1. OH-functionalized amorphous SiO$_2$ at 4.1 OH/nm², etch step (*O)3SiF + CF4(g) → (*O)2SiF2 + *OCF3 (CF4 breaking the Si-O back bond), Si site with initial bond lengths Si-F 1.58 Å and Si-O 1.60, 1.61, 1.63 Å, breaking the 1.63 Å bond, 1.45 nm² cell: transition-state theory on rev-vdW-DF2//r2SCAN+rVV10 (remark: r2SCAN+rVV10 missed its lab check on barriers; one patch of a glass that a learned potential made; one site of one small amorphous model; the reference surface relaxed to a lower form; the surface is metastable, as it has a lower form) log10 of the rate of passage through the TS in s⁻¹ per free site from the gas-phase reactant at 1 Torr and 25 °C -42.7, log10 of the rate of passage through the TS in s⁻¹ per free site from the gas-phase reactant at 1 Torr and 250 °C -23.4, log10 of the rate of passage through the TS in s⁻¹ per free site from the gas-phase reactant at 1 Torr and 600 °C -12.9, log10 of the forward rate constant (s⁻¹) at 25 °C, starting from the adsorbed reactant -36.7, log10 of the forward rate constant (s⁻¹) at 250 °C, starting from the adsorbed reactant -15.9, log10 of the forward rate constant (s⁻¹) at 600 °C, starting from the adsorbed reactant -4.7